First-principles data

Formula; Case; Theory; Remark; Initial-state contribution to the O 1s binding energy shift from the average over O atoms in the defect-free film [eV]; O 1s binding energy shift in the initial-state approximation, relative to the same atom without the defect [eV]
amorphous InGaZnO4 (cooled at 270 K/ps); "O atom (bonded to 1 In, 1 Ga and 1 Zn; 2.53 Å from the defect) at an O vacancy holding two H (charge 0; as two H on metals; the missing O was bonded to 1 In, 1 Ga and 2 Zn; nearest metals Ga at 1.8 Å, Zn at 2.0 Å, In at 2.2 Å, Zn at 2.3 Å and In at 3.6 Å)"; r²SCAN; "not checked against measurements; a learned potential made the glass; with the core hole its sign may differ"; -0.51; -0.07